Computed values

With GW (G₀W₀@r²SCAN), we obtain for Na2Pd3O4 in Immm a calculated E_g^dir of 1.47 eV, a QP weight at the VBM of 0.71, a quasi-particle pole strength at the conduction band bottom of 0.70, a calculated band gap with SOC of 1.47 eV and a calculated smallest direct gap including spin–orbit coupling (SOC) of 1.47 eV.
Calculations on Ba2OsH6 in Fm-3m, cubic with GW (G₀W₀@r²SCAN) yield a calculated E_g^dir of 3.77 eV, a QP weight at the VBM of 0.76, a quasi-particle pole strength at the conduction band bottom of 0.82, a calculated band gap with SOC of 3.26 eV and a calculated smallest direct gap including spin–orbit coupling (SOC) of 3.57 eV.